First-principles data

Task: estimate the SevenNet-l3i5 (machine-learned potential) result for Fe2ErSi2 (space group I4/mmm) (-1% biaxial strain in the (001) plane).
Answer: strain energy 2.034 meV/atom and average in-plane stress (tensile positive) -2.151 GPa

Task: estimate the MACE-MPA-0 (machine-learned potential) result for SrAlGaB2O7 (space group R3) (+3% biaxial strain in the (0001) plane).
Answer: strain energy 14.32 meV/atom and average in-plane stress (tensile positive) 5.163 GPa

Q: What does rVV10 give for SnHf2S3Se3 (space group P3m1) (+1.5% biaxial strain in the (0001) plane)?
A: The strain energy is 4.565 meV/atom and the average in-plane stress (tensile positive) is 1.940 GPa.

Task: estimate the r²SCAN+SOC result for Pd3Mg2Sb (space group P-3m1) (+2.4% biaxial strain in the (0001) plane) (remark: doubtful).
Answer: strain energy 12.22 meV/atom

Task: estimate the LDA result for wurtzite magnesium selenide (space group P63mc) (+1.5% uniaxial strain along [1-100]).
Answer: strain energy 0.700 meV/atom and σ (uniaxial, tension positive) 0.651 GPa

Q: What does WC give for marcasite FeS2 (space group Pnnm) (+1.5% biaxial strain in the (001) plane)?
A: The strain energy is 6.303 meV/atom and the average in-plane stress (tensile positive) is 5.248 GPa.

Q: What does optB88-vdW give for MgSn3O4 (space group Amm2) (+1.5% shear strain between [010] and [100])?
A: The strain energy is 1.027 meV/atom and the σ_shear is 1.217 GPa.

Q: What does WC give for wurtzite beryllia (space group P63mc) (+2% biaxial strain in the (10-10) plane, other dimensions held)?
A: The strain energy is 8.263 meV/atom and the average in-plane stress (tensile positive) is 9.998 GPa.